First-principles data

With DFT (r2SCAN), we obtain for As as a dilute alloying solute in Ir$_2$Si (Pnma) (remark: it replaces Si; with a chemical potential of -1.7 eV for the replaced atom) a heat of solution with respect to the pure elemental solute of 0.33 eV.